DFT results

Within PBE+D3(BJ), ordered Sn0.5Si0.5O2 (1 0 0) in Pmn2_1 (4.5 Å slab) (remark: doubtful: it includes the strain energy of another functional's geometry) is found to have a surface energy σ of 1.8 J/m². Within PBEsol, Sr2TiSnO6 (1 0 0) in I4/m (11.2 Å slab) is found to have a conduction band minimum below the vacuum level of 3.6 eV. Within LDA, brookite titania (0 1 0) in Pbca (4.6 Å slab) is found to have a conduction band minimum below the vacuum level of 5.3 eV. As measured, TiO2 (phase not stated) has an electron affinity of 3.9 eV. Within AM05, a hafnium-on-titanium substitution (site 1 of 2) in Ti3NbSi8 in Cm (1 out of 6) is found to have a N(E) within ~0.4 eV of EF of 0.356 states/eV per atom. Within PBE, an indium-on-silicon substitution (site 3 of 3) in ordered PtGe0.25Si0.75 in Pm (dopant: In, 8.33%) is found to have an a-axis length of 5.737 Å, a cell parameter along the b axis of 3.667 Å, a c of 6.099 Å, a ⟨d⟩ from the doped site to its 8 NNs of 2.773 Å and a lattice volume change on a per-atom basis of 1.791 %. Within PBEsol, a neutral missing hafnium atom in Hf2CN in R-3m (periodic cell with 52 atoms) is found to have a N(E) within ~0.4 eV of EF of 0.192 states/eV per atom. Within SevenNet-0 (machine-learned potential), Ga substituting for Al in ScAlO3 in R32 (1 in 8) is found to have an energy of substitution of 2.8 eV. Within PBE0@PBE, a sheet of AsSbCl3I3 is found to have a calculated band-gap energy of 4.6 eV.